Computed values

When Cs₂TlVSe₄ (space group I-42m) is calculated with PBEsol, the calculated band-gap energy is 1.49 eV. When MoPd7 (space group I4/mmm) is calculated with r2SCAN, the calculated band-gap energy is 0.00 eV.